First-principles data

According to MACE-MPA-0 (machine-learned potential), TaVGa (space group Imma, no. 74) (biaxially strained by +1% in the (100) plane) (remark: without LO-TO splitting) has a top zone-centre optical mode of 284 1/cm. According to r2SCAN, Al3AsSb2 (space group P63mc) has a volume of 27 Å^3/atom. At the PET-OMat-S (machine-learned potential) level, Sc3Pd2Mg (space group P4/mmm, no. 123) (remark: without LO-TO splitting) shows a top zone-centre optical mode of 272 1/cm. According to r2SCAN, KRbMg2Bi2 (space group P4mm, no. 99) (remark: doubtful) has a directional harmonic mean hole mass ⟨1/m_h*⟩⁻¹ of 0.461 m0.